Simulation summary

- Cs<sub>2</sub>Ge<sub>2</sub>SiO<sub>7</sub> [No. 1]: r2SCAN+rVV10 computed E<sub>g</sub> 3.9 eV
- AlLaLiPN<sub>4</sub> [No. 82]: HSE computed E<sub>g</sub> 4.3 eV
- TiSi [I41/amd]: r²SCAN computed E<sub>g</sub> 0.0 eV; vs measured: TiSi (Pnma): band gap = 0 eV (metallic, no gap)
- ZnSnN2 [P31m]: HSE computed E<sub>g</sub> 0.7 eV
- Hf<sub>5</sub>Ge<sub>2</sub>Si<sub>3</sub>O<sub>20</sub> [No. 141]: HSE computed E<sub>g</sub> 7.0 eV
- Ni<sub>7</sub>Yb<sub>3</sub>B<sub>2</sub> [No. 166]: r²SCAN computed E<sub>g</sub> 0.0 eV
- SnCs<sub>2</sub>F<sub>4</sub> [No. 42]: r²SCAN computed E<sub>g</sub> 3.9 eV
- Sn<sub>12</sub>GdSr<sub>2</sub>RbO<sub>16</sub> [No. 143]: HSE computed E<sub>g</sub> 2.4 eV
- alpha-selenium(IV) oxide: HSE computed E<sub>g</sub> 5.1 eV
- AlMg<sub>2</sub>AgS<sub>4</sub> [No. 121]: HSE computed E<sub>g</sub> 3.6 eV
- CaRa<sub>2</sub>H<sub>2</sub>O<sub>2</sub> [No. 139]: HSE computed E<sub>g</sub> 4.1 eV
- EuGe<sub>15</sub>SiTe<sub>31</sub> [No. 1]: HSE computed E<sub>g</sub> 0.7 eV